Calculated properties

r²SCAN+rVV10 with HSE06 band edges run on bilayer with GaS on top of HfS2 (remark: this method failed a lab check: barrier for holes) finished: VBO (bottom layer relative to the top layer) = -0.0453 eV
r²SCAN+rVV10 with HSE06 band edges run on P4/nmm PbClF(001) on R-3m KSmS2(0001) (remark: 4f levels left out) finished: VBO (film relative to the substrate) = -4.20 eV, CBO (film relative to the substrate) = -3.01 eV
r2SCAN meta-GGA run on Hf9CdSn2 in P4/mmm, No. 123 finished: K0 = 112 GPa
r²SCAN+rVV10 with HSE06 band edges run on Pm-3m BaMoO3(110)/F-43m BAs(110) (remark: this method failed a lab check: a barrier's change between two metals on one substrate) finished: φBn = 1.45 eV, φBp = 0.305 eV
r2SCAN meta-GGA run on Na in contact with Ge(111) finished: energy per unit interface area = -0.198 J m-2
r²SCAN+rVV10 run on Fm-3m SrSe(100)/P-3m1 Ag2BaS2(0001) finished: work of separation = 0.698 J m-2, shortest nearest-neighbour distance across the interface = 2.70 angstrom, interface dipole (ID) = -0.740 eV
r2SCAN meta-GGA run on NiZnAl2 in Pnma, No. 62 finished: K0 = 118 GPa
r²SCAN+rVV10 run on Fm-3m NaBr(100) on I4/mmm Ba2SnO4(001), fit 2 finished: work of separation = 0.298 J m-2, shortest nearest-neighbour distance across the interface = 2.29 angstrom, interface dipole (ID) = 0.480 eV
r²SCAN+rVV10 run on Mo(110)/Y2O3(110) finished: equilibrium interfacial distance d0 = 2.31 angstrom
r2SCAN meta-GGA run on PaCoNi2Be2 in Cmmm, No. 65 finished: net magnetization = 0.00 μB per atom
r2SCAN meta-GGA run on Rb2K2Ge9 in I4mm finished: net magnetization = 0.00 μB per atom
r²SCAN+rVV10 run on Fm-3m Cu(110)/Cmc21 Ge2ON2(110) (remark: this method failed a lab check: work of separation) finished: work of separation = 1.93 J m-2
r²SCAN+rVV10 with HSE06 band edges run on Fm-3m KCl(100) on I-42d AgGaTe2(110), coincidence cell 2 finished: VBO (film relative to the substrate) = -2.93 eV, CBO (film relative to the substrate) = 2.60 eV
r²SCAN+rVV10 run on P6/mmm NbAu2(10-10) on P-3m1 MgO2H2(0001) (remark: this method failed a lab check: work of separation) finished: work of separation = 1.87 J m-2
r²SCAN+rVV10 run on Pt(001) on Sr2TiO4(001) (K2NiF4 structure) finished: equilibrium interfacial distance d0 = 2.45 angstrom
r2SCAN meta-GGA run on Y3Ni2RuAl3 in P-62m, No. 189 finished: volume = 18.5 Å³/atom
r²SCAN+rVV10 run on rock salt hafnium carbide in Fm-3m, No. 225 finished: crystallographic density Dx = 12.74 g/cc, energy above the convex hull of competing phases = -85 meV atom⁻¹, cohesive energy of the solid = 8.32 eV per atom, density of states at the Fermi energy = 0.12 per eV per atom; vs lab value: density = 12.7 g/cm³ (cubic), cohesive energy = 8.505 eV per atom (NaCl type)
r2SCAN meta-GGA run on Hf4AlC3 in P63/mmc, No. 194 finished: E_f = -0.95 eV per atom
r²SCAN+rVV10 with HSE06 band edges run on P63/mmc Ru(0001)/I41/a BaMoO4(101) (remark: this method failed a lab check: a barrier's change between two metals on one substrate) finished: φBn = 0.947 eV, φBp = 4.58 eV
r²SCAN+rVV10 with HSE06 band edges run on P63/mmc GaS(0001) on Ibam SiSe2(010) finished: VBO (film relative to the substrate) = 0.264 eV, CBO (film relative to the substrate) = -0.115 eV
r²SCAN+rVV10 with HSE06 band edges run on P21/m Ir4Si5(001)/P-3m1 MgBr2(0001) (remark: this method failed a lab check: a barrier's change between two metals on one substrate) finished: φBn = 1.73 eV, φBp = 3.73 eV
r2SCAN meta-GGA run on DyRu2SiC in Cmcm, No. 63 finished: shear modulus μ = 84 GPa, tensile modulus = 222 GPa
r2SCAN meta-GGA run on Ca4PtPb3 in P4/mmm, No. 123 finished: crystallographic density Dx = 7.46 g/cc, energy above the convex hull of competing phases = 19 meV atom⁻¹, cohesive energy of the solid = 3.53 eV per atom, density of states at the Fermi energy = 0.33 per eV per atom
r²SCAN+rVV10 run on F-43m BN(110)/P63/mmc GaS(0001) finished: work of separation = 0.278 J m-2, shortest nearest-neighbour distance across the interface = 3.22 angstrom, interface dipole (ID) = -0.0238 eV